Calculated properties

| compound | symmetry | lab value | functional | result |
|---|---|---|---|---|
| Li3YGa2O6 | P-31m | - | r2SCAN+rVV10 | theoretical density 4.41 g/cm³; cohesive energy 5.00 eV per atom |
| Ag14Sb12O37 | R3 | - | r²SCAN | theoretical density 7.01 g/cm³; energy relative to competing phases 32 meV per atom; cohesive energy 3.86 eV per atom |
| Sc17Co8Ga7 | Fm-3m | - | r²SCAN | theoretical density 5.04 g/cm³; energy relative to competing phases 83 meV per atom; cohesive energy 4.36 eV per atom; D(EF) 0.39 per eV per atom |
| Al4GeO8 | C2/m | Al4GeO8 (phase not stated): density = 3.63 g/cm³ | r²SCAN | theoretical density 3.99 g/cm³; energy relative to competing phases 16 meV per atom; cohesive energy 6.11 eV per atom |
| Sr2BeSb2 | Ibam | - | r2SCAN+rVV10 | theoretical density 4.78 g/cm³; cohesive energy 3.60 eV per atom |
| Co2SiP | P21/m | - | r²SCAN | theoretical density 6.47 g/cm³; energy relative to competing phases 17 meV per atom; cohesive energy 4.88 eV per atom; D(EF) 0.17 per eV per atom |
| Hf2Te11 | C2/m | - | r2SCAN+D4 | theoretical density 6.68 g/cm³; energy relative to competing phases 2 meV per atom; D(EF) 0.02 per eV per atom |
| Nb2InN | P63/mmc | - | r²SCAN | theoretical density 8.40 g/cm³; energy relative to competing phases 116 meV per atom; cohesive energy 5.69 eV per atom; D(EF) 0.46 per eV per atom |
| Mg8Ga11Sn8As27 | I-4m2 | - | r2SCAN+rVV10 | theoretical density 4.78 g/cm³; cohesive energy 3.30 eV per atom |
| ordered Mg0.25Cd0.5Zn0.25S | I-4 | - | r2SCAN+rVV10 | theoretical density 4.03 g/cm³; energy relative to competing phases 21 meV per atom; cohesive energy 3.35 eV per atom |
| Li3Mg12FeO16 | Im-3m | - | r2SCAN+U | theoretical density 3.55 g/cm³; energy relative to competing phases 18 meV per atom |
| NaZr8TaC8Sb2 | R-3m | - | r²SCAN | theoretical density 7.06 g/cm³; energy relative to competing phases 27 meV per atom; cohesive energy 6.92 eV per atom; D(EF) 0.28 per eV per atom |